First-principles data

According to r2SCAN+SOC, electrons as charge carriers in Cs1 S2 Tb1 (space group #194) has a Seebeck coefficient S at T = 600 K and doping concentration 1e+18 cm⁻³ of -607 uV/K, a Seebeck coefficient S at T = 600 K and doping concentration 1e+19 cm⁻³ of -410 uV/K, a Seebeck coefficient S at T = 600 K and doping concentration 1e+20 cm⁻³ of -218 uV/K and a Seebeck coefficient S at T = 600 K and doping concentration 1e+21 cm⁻³ of -67 uV/K.
According to r2SCAN, Be1 Cd1 Se2 (space group #26) has a phonon contribution to the Helmholtz free energy (T = 50 K) of 38 meV per atom, a phonon contribution to the Helmholtz free energy (T = 100 K) of 34 meV per atom, a phonon contribution to the Helmholtz free energy (T = 200 K) of 15 meV per atom, a phonon contribution to the Helmholtz free energy (T = 298 K) of -14 meV per atom, a phonon contribution to the Helmholtz free energy (T = 600 K) of -144 meV per atom and a phonon contribution to the Helmholtz free energy (T = 1000 K) of -374 meV per atom.
According to r2SCAN, Mg4Rh7P6 (space group Im-3m) has a resistivity temperature coefficient α at 300 K of 0.39 % per K, an electrical resistivity at 77 K of 7.2 uOhm cm, a 300 K resistivity of a 8 nm line along the most conductive of the three axes of 91 uOhm cm, a current-weighted average electron MFP ⟨ℓ⟩ at 300 K of 5.5 nm, a transport relaxation time τ_tr (Drude model, 300 K) of 13 fs and a carrier thermal conductivity at 300 K according to the Wiedemann–Franz law of 12 W/m-K.
At the r2SCAN level, CsHSO4 (space group P21/c) shows an ω_max of 2988 1/cm, a highest LO phonon frequency at Γ of 2988 1/cm, a phonon band center of 613 1/cm, a T_D derived from the average phonon frequency of 1177 K, a largest gap in the vibrational density of states (VDOS) of 1497 1/cm and a ZPVE of 114.1 meV per atom.